Calculated properties

When CuZn2AlSe4 (I-42m) is calculated with r2SCAN shifted to the HSE06 gap, the computed absorption onset relative to the band gap is 0.11 eV, the photon energy at which the direct absorption coefficient reaches 10 μm⁻¹ is 3.64 eV, the coefficient of direct absorption for 589 nm light is 0.00 per μm and the photovoltaic efficiency limit of a 0.5 μm film from direct optical transitions is 14.9 %.

When Rb₂HfI₄Br₂ (I4/mmm, No. 139) is calculated with r2SCAN+rVV10, the conduction-band effective mass parallel to the ab plane is 0.77 m₀.

We ran r²SCAN on Co₆GaAl₅ intermetallic (Cmmm, No. 65) and found that its net magnetic moment μ is 0.00 μB/atom.

We ran r²SCAN on CsCl-type ErAu and found that its shear modulus is 37.2 GPa, its E is 99.7 GPa, its lateral contraction ratio ν is 0.34, its crystal density is 13.7 g/cc, its bulk modulus of elasticity is 103 GPa and its universal anisotropy factor A_U is 0.01.

When Y4Al4O11 (Pm) is calculated with r2SCAN + spin-orbit coupling, the spin splitting of the valence band is 0.00 meV, the spin splitting of the conduction band is 14 meV and the spin-splitting parameter α of the conduction band is 0.10 eV Å.

We ran r2SCAN shifted to the HSE06 gap on the rubidium barium protactinium oxide Rb₂BaPa₂O₇ (I4/mmm, No. 139) and found that its ordinary index n_o at 589 nm (E ⊥ c) is 1.87 and its real part of the refractive index for E ∥ c at 589 nm is 1.92.

We ran r²SCAN on CaTaVIr₂ intermetallic (I-4m2, No. 119) and found that its ħω_p is 3.24 eV, its r.m.s. Fermi speed is 3.36 ×10⁵ m/s, its ρλ is 17.1 ×10⁻¹⁶ Ω m², its smallest principal plasma frequency is 3.23 eV, its Drude plasma energy (maximum over directions) is 3.26 eV and its ρλ along the most favorable axis is 14.5 ×10⁻¹⁶ Ω m².

We ran r²SCAN on the calcium gallium silicide Ca₈Ga₂Si (C2/m, No. 12) and found that its atomic volume is 30.3 Å^3/atom.

When the platinum gold bismuth antimonide Pt₇AuBi₂Sb₂ (I4/mmm, No. 139) is calculated with r²SCAN, the DOS at the Fermi level (SOC included) is 0.53 per eV per atom.

When the cobalt nickel gallium nitride Co₂NiGaN (P4/mmm, No. 123) is calculated with r²SCAN, the net magnetic moment μ is 0.43 μB/atom.

We ran r2SCAN+rVV10 on TlInAl2Br8 (R-3) and found that its computed VBM–CBM gap is 3.84 eV.

We ran r2SCAN+rVV10 on the cesium cerium yttrium selenide Cs₃CeY₃Se₈ (R-3m, No. 166) and found that its Bader volume averaged over Cs sites is 37.9 Å^3, its Bader volume averaged over Ce sites is 19.5 Å^3, its Bader volume averaged over Y sites is 15.3 Å^3 and its Bader volume averaged over Se sites is 38.8 Å^3.

When TiTe (titanium monotelluride) (Pnma, No. 62) is calculated with r2SCAN + spin-orbit coupling, the magnetocrystalline anisotropy constant is 0.31 MJ/m³ and the E_MAE is 0.088 meV per magnetic atom.

When Ru3Ge7 (Im-3m) is calculated with r²SCAN, the ħω_p is 3.09 eV, the r.m.s. Fermi speed is 3.86 ×10⁵ m/s and the ρλ is 22.0 ×10⁻¹⁶ Ω m².

When Li₃SnSiO₄(BO₃) (P2₁/m, No. 11) is calculated with HSE06, the computed VBM–CBM gap is 5.61 eV.

When the thallium silver titanium telluride TlAg₃TiTe₄ (P-43m, No. 215) is calculated with r2SCAN+rVV10, the mean energy of the filled titanium 3d states measured from the valence band edge is -1.79 eV, the Te 5s orbital occupancy per atom is 1.8, the mean energy of the filled tellurium 5s states measured from the valence band edge is -11.05 eV, the Te 5p orbital occupancy per atom is 4.6 and the mean energy of the filled tellurium 5p states measured from the valence band edge is -2.44 eV.

When Ba₄PdAu₃ intermetallic (Pmm2, No. 25) is calculated with r²SCAN, the Ba 5d partial density of states at the Fermi level per eV per Ba atom is 0.87, the Pd 4d partial density of states at the Fermi level per eV per Pd atom is 0.097 and the Au 5d partial density of states at the Fermi level per eV per Au atom is 0.039.

We ran r2SCAN+rVV10 shifted to the HSE06 gap on the strontium tin telluride Sr₃SnTe₄ (P4/mmm, No. 123) and found that its ordinary index n_o at 589 nm (E ⊥ c) is 2.14 and its real part of the refractive index for E ∥ c at 589 nm is 3.10.

We ran r²SCAN on Pd₅Al₂ intermetallic (Pnma, No. 62) and found that its NN Pd–Al separation is 2.52 Å.

When Ti4FePt5 (P4/mmm) is calculated with r²SCAN, the electric field gradient V_zz at Fe is -3.53 ×10²¹ V/m² and the (V_xx − V_yy)/V_zz at the Fe site is 0.00.

When the sodium magnesium ruthenium oxide Na₃Mg₂RuO₆ (C2/m, No. 12) is calculated with r²SCAN, the avg. Bader charge (Na) is 0.86 e, the avg. Bader charge (Mg) is 1.75 e, the avg. Bader charge (Ru) is 2.07 e and the avg. Bader charge (O) is -1.36 e.

We ran r2SCAN+U on the silver nickel fluoride Ag₂NiF₄ (Pbam, No. 55) and found that its bandgap pressure coefficient α_P is -6.9 meV/GPa, its computed band gap volume deformation potential is 0.45 eV, its computed hydrostatic deformation potential of the lowest direct gap (dE/d ln V) is -0.25 eV, its volume dependence of the magnetic moment, ∂ln m/∂ln V is -0.01 and its bulk modulus of elasticity is 65.1 GPa.

We ran r²SCAN on CaAgIn2 (Cmcm) and found that its NN Ag–In separation is 2.85 Å and its NN Ca–Ag separation is 3.13 Å.

When the barium manganese germanide BaMn₂Ge₂ (I4/mmm, No. 139) is calculated with r²SCAN, the optical reflectivity R at 450 nm is 44 %, the optical reflectivity R at 550 nm is 48 %, the optical reflectivity R at 633 nm is 48 % and the optical reflectivity R at 650 nm is 48 %.

When Ti₂Mo₆Al intermetallic (C2/m, No. 12) is calculated with r²SCAN, the stiffness matrix element C11 is 309 GPa, the stiffness matrix element C12 is 170 GPa, the stiffness matrix element C13 is 146 GPa, the stiffness matrix element C22 is 305 GPa, the stiffness matrix element C23 is 151 GPa and the stiffness matrix element C33 is 345 GPa.

We ran r²SCAN on La₄MgZn₂Ga intermetallic (R-3m, No. 166) (remark: metallic, and in good metals electrons carry most of the heat) and found that its ratio of bulk to shear moduli (K/G) is 2.09, its longitudinal speed of sound is 3.55 km s⁻¹, its speed of sound (transverse waves) is 1.92 km s⁻¹, its v_m is 2.14 km s⁻¹, its Debye temperature θ_D is 210 K and its minimum phonon thermal conductivity is 0.45 W m⁻¹ K⁻¹.

When LiIrAl2 (Fm-3m) is calculated with r²SCAN, the imaginary part of the interband dielectric function at 0.5 eV is 37, the imaginary part of the interband dielectric function at 0.75 eV is 30, the imaginary part of the interband dielectric function at 1 eV is 20, the imaginary part of the interband dielectric function at 1.25 eV is 11, the imaginary part of the interband dielectric function at 1.5 eV is 6.3 and the imaginary part of the interband dielectric function at 2 eV is 3.4.

When MgZr₃ intermetallic (P4/mmm, No. 123) is calculated with r²SCAN, the bulk modulus B is 75 GPa.

We ran r2SCAN+rVV10 on the thorium ruthenium telluride Th₆RuTe₂ (P-62m, No. 189) and found that its Bader volume averaged over Th sites is 28.1 Å^3, its Bader volume averaged over Ru sites is 24.9 Å^3 and its Bader volume averaged over Te sites is 31.3 Å^3.

When the magnesium cobalt iridium carbide MgCo₂IrC (P4/mmm, No. 123) is calculated with r²SCAN, the imaginary part of the interband dielectric function at 0.5 eV is 9.1, the imaginary part of the interband dielectric function at 0.75 eV is 17, the imaginary part of the interband dielectric function at 1 eV is 29, the imaginary part of the interband dielectric function at 1.25 eV is 31, the imaginary part of the interband dielectric function at 1.5 eV is 30 and the imaginary part of the interband dielectric function at 2 eV is 24.

We ran r²SCAN on Na₆H₅Cl (C2/m, No. 12) and found that its E_hull is 30 meV atom⁻¹, its cohesive energy is 2.18 eV atom⁻¹ and its crystal density is 1.58 g/cc.

When ordered SrMg₀.₅Zn₁.₅Sn₂ (P-4m2, No. 115) is calculated with r²SCAN, the real dielectric function ε_1(633 nm) is 11 and the Im(ε) at 633 nm is 22.